Task: estimate the r2SCAN+rVV10 result for a shorted MFM stack of RuAl(110)/o-Hf0.5Zr0.5O2(001) (Pca21)/RuAl(110) (8 cation planes thick, ordered alloy, CsCl-type RuAl strained to fit the film, abrupt single-domain model, polarization counted from cubic fluorite, with 1/2 O removed for each outermost cation at its top interface, polarized away from the top interface, at the interface that the polarization points toward) (remark: not checked against measurements; the film reconstructed here).
Answer: areal density of contacts from the film's Zr to the electrode's Al 6.3 per nm², shortest length of contacts from the film's Zr to the electrode's Al 2.82 Å, mean length of contacts from the film's Zr to the electrode's Al 3.03 Å, areal density of contacts from the film's Hf to the electrode's Al 6.3 per nm², shortest length of contacts from the film's Hf to the electrode's Al 2.84 Å and mean length of contacts from the film's Hf to the electrode's Al 3.19 Å